CuBe$_2$GaTe$_4$ (space group I-4, #82) / DD-RSH-CAM with spin-orbit coupling / calculated DD-RSH-CAM E$_g$(min. direct) − E$_g$(fundamental) 0.25 eV
Ca$_2$Mg$_2$Zn$_4$As$_2$Te$_3$Se$_2$ (space group R3m, #160) / DD-RSH-CAM with spin-orbit coupling / calculated DD-RSH-CAM E$_g$(min. direct) − E$_g$(fundamental) 0.00 eV
Ga$_2$S$_3$ (space group Cmc2$_1$, #36) / DD-RSH-CAM with spin-orbit coupling / calculated DD-RSH-CAM E$_g$(min. direct) − E$_g$(fundamental) 0.00 eV
SrAl$_2$ThO$_6$ (space group Cmcm, #63) / DD-RSH-CAM with spin-orbit coupling / calculated DD-RSH-CAM E$_g$(min. direct) − E$_g$(fundamental) 0.00 eV
Ag$_3$InF$_6$ (space group R-3, #148) / DD-RSH-CAM with spin-orbit coupling / calculated DD-RSH-CAM E$_g$(min. direct) − E$_g$(fundamental) 0.04 eV
W3TeS5 (space group P321) / DD-RSH-CAM with spin-orbit coupling / calculated DD-RSH-CAM E$_g$(min. direct) − E$_g$(fundamental) 0.00 eV
NaGaO$_2$ (space group Pnma, #62) / DD-RSH-CAM with spin-orbit coupling / calculated DD-RSH-CAM E$_g$(min. direct) − E$_g$(fundamental) 0.00 eV
BeAl$_2$Si$_2$O$_8$ (space group I4$_1$/acd, #142) / DD-RSH-CAM / calculated DD-RSH-CAM E$_g$(min. direct) − E$_g$(fundamental) 0.10 eV
ordered Ga$_{0.5}$Al$_{1.5}$O$_3$ (space group R3, #146) / DD-RSH-CAM with spin-orbit coupling / calculated DD-RSH-CAM E$_g$(min. direct) − E$_g$(fundamental) 0.04 eV
LuCuZnSe$_3$ (space group R3m, #160) / DD-RSH-CAM with spin-orbit coupling / calculated DD-RSH-CAM E$_g$(min. direct) − E$_g$(fundamental) 0.56 eV
Cs2AgYCl6 (space group Fm-3m) / DD-RSH-CAM with spin-orbit coupling / calculated DD-RSH-CAM E$_g$(min. direct) − E$_g$(fundamental) 0.38 eV
ordered Hg$_{0.75}$Zn$_{0.25}$S (space group P-43m, #215) / DD-RSH-CAM with spin-orbit coupling / calculated DD-RSH-CAM E$_g$(min. direct) − E$_g$(fundamental) 0.00 eV
KSn$_2$I$_4$Br (space group P2$_1$/c, #14) / DD-RSH-CAM with spin-orbit coupling / calculated DD-RSH-CAM E$_g$(min. direct) − E$_g$(fundamental) 0.14 eV
Mg3SiO (space group C2/c) / DD-RSH-CAM / calculated DD-RSH-CAM E$_g$(min. direct) − E$_g$(fundamental) 0.00 eV
SrGa$_4$Se$_7$ (space group Pmn2$_1$, #31) / DD-RSH-CAM with spin-orbit coupling / calculated DD-RSH-CAM E$_g$(min. direct) − E$_g$(fundamental) 0.00 eV
Zr$_6$O$_{11}$ (space group Pmm2, #25) / DD-RSH-CAM with spin-orbit coupling / calculated DD-RSH-CAM E$_g$(min. direct) − E$_g$(fundamental) 0.49 eV
anorpiment (As2S3) (space group P-1) / DD-RSH-CAM with spin-orbit coupling / calculated DD-RSH-CAM E$_g$(min. direct) − E$_g$(fundamental) 0.27 eV
CaCu$_2$ZrO$_4$ (space group P2/c, #13) / DD-RSH-CAM with spin-orbit coupling / calculated DD-RSH-CAM E$_g$(min. direct) − E$_g$(fundamental) 0.10 eV
Rb$_6$Mg$_5$Br$_2$Cl$_{14}$ (space group I4mm, #107) / DD-RSH-CAM with spin-orbit coupling / calculated DD-RSH-CAM E$_g$(min. direct) − E$_g$(fundamental) 0.60 eV
LaLuSi$_2$Se$_6$ (space group R3, #146) / DD-RSH-CAM with spin-orbit coupling / calculated DD-RSH-CAM E$_g$(min. direct) − E$_g$(fundamental) 0.00 eV
spinel MgGa$_2$O$_4$ / DD-RSH-CAM with spin-orbit coupling / calculated DD-RSH-CAM E$_g$(min. direct) − E$_g$(fundamental) 0.00 eV
AlVO$_4$ (space group P3$_1$21, #152) / DD-RSH-CAM / calculated DD-RSH-CAM E$_g$(min. direct) − E$_g$(fundamental) 0.02 eV
Ag$_2$Al$_2$Te$_3$Se (space group C2, #5) / DD-RSH-CAM with spin-orbit coupling / calculated DD-RSH-CAM E$_g$(min. direct) − E$_g$(fundamental) 0.00 eV
Cs$_2$BaMgH$_6$ (space group Fm-3m, #225) / DD-RSH-CAM with spin-orbit coupling / calculated DD-RSH-CAM E$_g$(min. direct) − E$_g$(fundamental) 0.61 eV
Ag$_3$SO$_4$ (space group Fm-3m, #225) / DD-RSH-CAM with spin-orbit coupling / calculated DD-RSH-CAM E$_g$(min. direct) − E$_g$(fundamental) 0.01 eV
In$_4$Se$_3$ (space group Pnnm, #58) / DD-RSH-CAM with spin-orbit coupling / calculated DD-RSH-CAM E$_g$(min. direct) − E$_g$(fundamental) 0.02 eV
Li$_4$Ca$_4$Sb$_3$As (space group Pmn2$_1$, #31) / DD-RSH-CAM with spin-orbit coupling / calculated DD-RSH-CAM E$_g$(min. direct) − E$_g$(fundamental) 0.00 eV
NaLuO$_2$ (space group R-3m, #166) / DD-RSH-CAM with spin-orbit coupling / calculated DD-RSH-CAM E$_g$(min. direct) − E$_g$(fundamental) 0.00 eV
NaMgAl13Te20 (space group P1, triclinic) / DD-RSH-CAM with spin-orbit coupling / calculated DD-RSH-CAM E$_g$(min. direct) − E$_g$(fundamental) 0.07 eV
BeGaAlO$_4$ (space group Pnma, #62) / DD-RSH-CAM with spin-orbit coupling / calculated DD-RSH-CAM E$_g$(min. direct) − E$_g$(fundamental) 0.00 eV
Rb2PdTe2 (space group Immm) / DD-RSH-CAM with spin-orbit coupling / calculated DD-RSH-CAM E$_g$(min. direct) − E$_g$(fundamental) 1.06 eV
La$_4$Pd$_2$ThTe$_8$ (space group I-4, #82) / DD-RSH-CAM with spin-orbit coupling / calculated DD-RSH-CAM E$_g$(min. direct) − E$_g$(fundamental) 0.00 eV